Calculated properties

crystal; symmetry; system; functional; remark; result
a-In–Ga–Zn–O with cation ratio In:Ga:Zn = 4:2:3; -; "O atom (bonded to 2 In, 1 Ga and 1 Zn; 3.30 Å from the defect) at an O vacancy holding one H (charge +1; as H on metal; the missing O was bonded to 3 In; nearest metals In at 2.0 Å, In at 2.2 Å, In at 2.2 Å, Ga at 3.0 Å and Zn at 3.1 Å)"; r2SCAN meta-GGA; "not checked against measurements; a learned potential made the glass; without the cell's charged background, about 0.2 eV higher per unit of positive charge; with the core hole its sign may differ"; "O 1s binding energy shift in the initial-state approximation, relative to the O mean in the pristine film 0.03 eV; initial-state oxygen 1s core-electron binding energy minus that of the same atom without the defect 0.14 eV"
gas-phase dissociative ionization e⁻ + CrO2HEt → Cr(O)HEt⁺ (rearranged) + O + 2 e⁻; -; -; r²SCAN-D4//ωB97X-D3(BJ); "not checked against measurements; the double hybrid and the other functionals disagree"; minimum energy thermochemically required for the reaction at 0 K 12.44 eV
niobium trialuminide; #139; random distribution of aluminum vacancies, D0₂₂-type, defect concentration 16% on the aluminum sublattice, 12.0 per 100 sites overall, no phonons, direction-averaged; r²SCAN + Kubo-Greenwood on PBEsol geometries; "not checked against measurements; the host has few or slow carriers, so it may be off severalfold; the lattice partly rebuilt itself on relaxing; a cell changed shape, which a film might not allow; not fully relaxed"; "ρ_res 251 uOhm cm; ρ_res/c (c = defect concentration) 21 μΩ cm per % of sites"
gaseous ReOBr⁺; -; quartet, cation of: bromooxorhenium; ωB97X-D3(BJ); -; "harmonic frequency 1 of 3 (lowest to highest) 148 cm^-1; harmonic frequency 2 of 3 (lowest to highest) 335 cm^-1; harmonic frequency 3 of 3 (lowest to highest) 1118 cm^-1"
hydroxylated monoclinic HfO2(-111) surface (2.3 terminal OH/nm², 2.3 bridging OH/nm²); -; "surface O atom (bonded to Hf, and to Hf of the adsorbate; accepting an H bond from O; level with the adsorbate-free surface's top heavy atom) beside the adsorbed product of the step O-H* + Hf(OtBu)4 → O-Hf(OtBu)3* + tBuOH, areal coverage of 0.76 per square nanometer"; r²SCAN on r²SCAN+rVV10 geometries; the product may have lower forms; "Bader charge on O in the ground state -1.24 e; net Bader charge of the core-ionized oxygen atom, core-hole charge included -0.74 e"
the gas-phase dissociative electron attachment e⁻ + Ti(tBu)Cl3 → Ti(tBu)Cl2⁻ (rearranged) + Cl; -; -; PBE0-D3(BJ)//ωB97X-D3(BJ); not checked against measurements; minimum energy thermochemically required for the reaction at 0 K 2.81 eV
c-elemental silicon; -; substitutional Rh (RhSi); HSE06 hybrid DFT; -; zero-phonon line for electron capture in charge state +1 0.60 eV
gas-phase DI channel e⁻ + RhHF2 → 2e⁻ + RhF2⁺ + H; -; -; CCSD(T)//ωB97X-D3(BJ); not checked against measurements; minimum energy thermochemically required for the reaction at 0 K 12.93 eV
TiSi2; Fddd; Si migration by the vacancy mechanism, self-diffusion, axes a < b < c; RPBE on r²SCAN geometries; "not checked against measurements; activation energies built on it missed their lab check"; "migration energy in the (001) plane 0.43 eV; upper-bound activation energy for migration in three dimensions 0.68 eV"
Al(C2H5)3 adsorbed on Al-terminated θ-CuAl2(001) precovered with 2.2 dmap per nm²; -; 1.83 nm² cell, dmap: 1-dimethylamino-2-propoxide; RPBE//rev-vdW-DF2; "the same calculation in rev-vdW-DF2 missed its lab check on clean surfaces; the surface itself rearranges; it may split as it lands"; adsorption energy E_ads (negative = bound) 0.24 eV
an isolated pair of neutral F and Te atoms; -; lowest electronic state found, positive if the Te end is positive; scalar-relativistic r²SCAN; -; "μ at 0.5 Å separation 1.96 D; μ at 0.6 Å separation 1.72 D; μ at 0.7 Å separation -1.85 D; μ at 0.8 Å separation -3.60 D; μ at 0.9 Å separation -3.94 D; μ at 1 Å separation -3.16 D"
a-In–Ga–Zn–O with cation ratio In:Ga:Zn = 3:1:2; -; "In atom (bonded to 6 O; to 5 O without the defect; 2.64 Å from the defect) at interstitial H (charge +1; as a hydroxyl; nearest metals In at 2.6 Å, In at 2.6 Å, In at 2.7 Å, Ga at 2.8 Å and Ga at 2.9 Å)"; r2SCAN meta-GGA; "such values missed their lab check, which had only other elements; a learned potential made the glass"; "QCC C_Q for In-115 159 MHz; electric field gradient asymmetry parameter 0.71"